Calculated properties

h-BN (space group P63/mmc), B on N's site next to Si on B's site, at the measured lattice, charge 0, spin 1/2, about Cs symmetry, nucleus: B with 2 N at 1.45 to 1.46 Å and 1 B at 1.61 Å, 1.61 Å from the atom with the most spin, mean of 2 alike by PBEsol on HSE06 geometries → ¹¹B Fermi contact term A_iso -14.2 MHz, ¹¹B anisotropic hyperfine constant b (A∥ = a + 2b) 3.22 MHz, ¹¹B quadrupolar coupling constant C_Q 3.97 MHz, spin density integrated over the atom's Voronoi cell 0.060 electrons